DFT results

## one Cr atom on a suspended 1H-MoS2 monolayer having a single upper-face S vacancy, with 4% biaxial tensile strain, adatom binding site reached from the lower side
r2SCAN+rVV10 results
Bader charge of Cr: 0.96 e
Hirshfeld moment of Cr: 4.23 μB
net spin moment: 4 μB
shortest Cr-S distance: 2.39 Å
shortest Cr-Mo distance: 2.79 Å

## amorphous indium gallium zinc oxide with an atomic ratio of In:Ga:Zn = 1:1:2, Ga atom (bonded to 4 O; 3.97 Å from the defect) at an O vacancy (charge +2; the missing O was bonded to 1 Ga and 3 Zn; nearest metals Zn at 2.2 Å, Zn at 2.3 Å, Zn at 2.3 Å, Ga at 2.7 Å and Zn at 3.2 Å)
LAK on r2SCAN geometries results
remark: such values missed their lab check; a learned potential made the glass
quadrupole coupling C_Q of ⁷¹Ga: -17.5 MHz

## gaseous Mn(OH)(acac), name: (acetylacetonato)(hydroxo)manganese
B2GP-PLYP-D3(BJ)//ωB97X-D3(BJ) results
remark: not checked against measurements
adiabatic ionization energy: 7.71 eV
vertical electron affinity: -0.06 eV
adiabatic electron affinity: 0.29 eV
anion vertical detachment energy: 0.57 eV

## monoclinic Ga2O3, vacancy–Ca complex (VO–CaGa), charge +2, spin 1/2, on the Ga site with 4 O at a mean 1.84 Å and the O site with 3 Ga at a mean 1.91 Å, about C1 symmetry, nucleus: Ga with 4 O at 1.83 to 1.86 Å, 3.36 Å from the atom with the most spin
HSE results
remark: the isotropic part lacks core polarization
principal ⁶⁹Ga hyperfine value (smallest in size): -13.3 MHz
principal ⁶⁹Ga hyperfine value (middle in size): -14.7 MHz
principal ⁶⁹Ga hyperfine value (largest in size): -15.0 MHz

## Fe (space group Im-3m), bound vacancy–chlorine pair, FM, Cl coordinated by 14 Fe
RPBE results
remark: rough, from a coarse k-mesh
relaxation volume: 9.0 Å³

## amorphous In-Ga-Zn oxide (In:Ga:Zn = 2:1:2), Zn atom (bonded to 5 O; to 4 O without the defect; 2.50 Å from the defect) at interstitial H (charge -1; as a hydroxyl; nearest metals Zn at 2.5 Å, In at 2.7 Å, In at 2.8 Å, In at 3.0 Å and Zn at 3.1 Å)
HSE06 on r2SCAN geometries results
remark: such values missed their lab check; a learned potential made the glass; metals trap two of the electrons, and in HSE06 such forms are almost never as stable as charge +1; includes a lasting rearrangement of the glass
quadrupole coupling C_Q of ⁶⁷Zn: -17.9 MHz

## Ge4SeS3 (space group P-1), C substituting for S (CS), atomically ordered alloy, substitution at the 2i Wyckoff site, 3 neighbouring Ge atoms, average site–Ge distance 2.43 Å
DD-RSH-CAM results
remark: a charge may not be stable
transition level above valence band (+4/0): 0.07 eV
transition level below conduction band (+4/0): 1.50 eV
transition level above valence band (0/-1): 0.26 eV
transition level below conduction band (0/-1): 1.31 eV
transition level above valence band (-1/-2): 0.48 eV
transition level below conduction band (-1/-2): 1.09 eV

## chlorinated α-Al2O3(0001), with 5.1 terminal Cl and 5.1 bridging OH per nm², etch step *AlCl + HCl(g) → *AlCl-Cl + H (on 1 O) (HCl splitting its H-Cl bond), 1.37 nm² cell
transition-state theory on r2SCAN+rVV10 results
remark: not checked against measurements; a lower path may exist
log10 of the rate of crossing the barrier in s⁻¹ (from the gas at 1 Torr, per free site, 25 °C): -6.3
log10 of the rate of crossing the barrier in s⁻¹ (from the gas at 1 Torr, per free site, 250 °C): -2.8
log10 of the rate of crossing the barrier in s⁻¹ (from the gas at 1 Torr, per free site, 600 °C): -0.8
log10 of the rate constant of crossing the barrier in s⁻¹ (from the adsorbed state, 25 °C): 0.9
log10 of the rate constant of crossing the barrier in s⁻¹ (from the adsorbed state, 250 °C): 5.6

## V_O with 2 N substituting for 2 adjacent O, near the amorphous HfO2/amorphous In2O3 interface, 5.4 angstroms inside the HfO2 (amorphous) from interface 1
HSE results
remark: one site in one model; a nearby site is lower; a lower state of another sort isn't counted; a lower structure may be missing; involves a charge at which two N have bonded as N2 or its anion; the defect moves or rebonds away from this site; an unsure charge correction; not checked against measurements
passivation reaction energy (negative if exothermic) exchanging atoms with N2 molecules and O2 molecules (Fermi level at mid-gap of amorphous In2O3): 2.13 eV

## SiO2(101) (α-cristobalite, 4.9 single silanols/nm²), reaction O-GaEt2* + NH2 → O-GaEt(CH2CH2)* + NH3 (hydrogen abstraction by a radical; following O-H* + GaEt3 → O-GaEt2* + C2H6; the grafted Ga is bonded to one O and one OH of the surface), periodic cell with a 1.63 nm² cross section
HSE06-D3(BJ)//r2SCAN+rVV10 results
remark: not checked against measurements; no other adsorption site was searched
adsorption energy before reaction (negative if bound): -0.53 eV

## pristine surface of amorphous InGaZnO4, surface Ga atom (bonded to 3 O, and to N of the adsorbate; 2.6 Å below the adsorbate-free surface's top heavy atom) beside the adsorbed product of the step Hf(NMe2)3* → Hf(NMe2)2* + NMe2* (earlier: Hf(NMe2)4 dissociates at its bond to NMe2), coverage = 0.86/nm2
HSE06 ΔSCF on r2SCAN+rVV10 geometries results
remark: its lab check passed, but had no case like this; one small patch, and a learned potential made the glass; the product may have lower forms
core-level Ga 2p3/2 binding-energy shift (relative to the substrate's own line): 0.25 eV

## borosilicate glass with four B to 15 Si (modelled as Si30B8O72), one N2 molecule, at one cell's bottleneck, in a ring of 6 Si, 2 B and 8 O atoms, centred 1.99 Å from the nearest atom of the undisturbed glass, closest contact N to O 2.64 Å
transition-state theory on r2SCAN+rVV10 results
remark: not checked against measurements; the glass is a bond-switching model; uncertain by an order of magnitude or more; a real film may be far more permeable
log10 of the permeability in mol/(m s Pa) (that cell's, dilute gas, 200 °C): -22.6
log10 of the permeability in mol/(m s Pa) (that cell's, dilute gas, 400 °C): -20.1
log10 of the permeability in mol/(m s Pa) (that cell's, dilute gas, 900 °C): -17.5

## bare Rh(111), Cl atom (bonded to 3 Rh of the surface) of reacted SiHCl3 (split into Cl2Si (on Rh), H (on Rh) and Cl (on Rh)), coverage 1.01 per nm²
PBEsol ΔSCF on r2SCAN+rVV10 geometries results
remark: its lab check passed, but had no case like this; other products may be lower
core-level Cl 2p3/2 binding energy (from the Fermi level, calibrated to one measured line): 198.73 eV

## polar orthorhombic (Pca21) ZrO2 with Er on 6.25% of the cation sites and compensating vacancies on 1.56% of the O sites, (111) film, 0% biaxial strain, Zr30Er2O63 SQS cell, homogeneous polarization switching with polar and spacer layers interchanged
r2SCAN+rVV10 results
remark: not checked against measurements
switching barrier: 33.1 meV per formula unit
energy of the reversed state relative to the start, with the dopants left in place: 14.9 meV per formula unit
spontaneous polarization (half the charge switched along c): 48.0 μC/cm²
spontaneous polarization (normal to the film): 27.9 μC/cm²

## the reaction CHCCH* → CHCC* + H* on Al/Ru-terminated RuAl(110)
rev-vdW-DF2 results
remark: this method missed its lab check
activation barrier from the adsorbed reactant: 0.60 eV

## amorphous Sc2O3, reaction Sc-O + HF → Sc-F + H-O of one molecule with one Sc-O bond, at one 2.18 Å bond picked for a low transition state, with the attacked Sc bonded to 7 O, and the leaving O to 4 Sc at angles of 98°, 104° and 143° to the bond
rev-vdW-DF2 on r2SCAN+rVV10 geometries results
remark: the same calculation in r2SCAN+rVV10 missed its lab check on reaction energies; a learned potential made the glass; other bonds change too; the search is unsure in glasses with a metal; the molecule falls apart with no barrier; the attacked bond doesn't fully break
reaction energy (from the free gas and the empty glass, negative if favourable): -1.04 eV